According to DD-PBE0 on HSE06 geometries, a substitutional B impurity at the Si site next to a substitutional P impurity at the Si site (B_{Si}–P_{Si}) in beta-Si3N4 in P6_3/m (charge +1, spin 1/2, about C1 symmetry, nucleus: N with 1 B at 1.71 Å and 2 Si at 1.82 Å, with the most spin) has an a_iso(¹⁴N) of 31.3 MHz, an axial part b of the ¹⁴N hyperfine interaction (A∥ = a_iso + 2b) of 36.5 MHz, a C_Q(¹⁴N) of 3.24 MHz and a N↑ − N↓ in the atom's Voronoi cell of 0.733 electrons.